Computed values

compound, symmetry, system, theory, volume [Å³ per atom]
lead mercury vanadium phosphide Pb3HgVP4, P-43m, under 8 GPa, GGA-PBEsol, 24
ScBN2, P3m1, -, AM05, 10
Ti-Ni-Ga compound Ti6Ni7Ga16, Fm-3m, under 4.5 GPa, GGA-PBEsol, 13
In2SeS, Cm, "Cm site ordering, fraction of unlike pairs = 67%", PBE+D3(BJ), 28
Ba2ZrPbO6, P4/mmm, -, GGA-PBE, 16
GeSnS3Se, P3m1, "biaxial ε_∥ = -1.5%, (0001) plane", r²SCAN+D3(BJ), 22
Ir-Ni-Au compound IrNi2Au, Pmmm, under 4.5 GPa, SevenNet-0 (machine-learned potential), 13
barium lead zirconium oxide Ba2PbZr3O9, P4/mmm, under 10 GPa, GGA-PBEsol, 14